Calculated properties

[MACE-MPA-0 (machine-learned potential)] B4 Co6 Y1 Zr1 (P6/mmm): volume = 10.5 Å3/atom